Calculated properties

At the DFT (PBEsol) level, Pt2InSb (P-6m2) shows a resistivity at 300 K of a square wire 8 nm wide of 16.4 μΩ cm.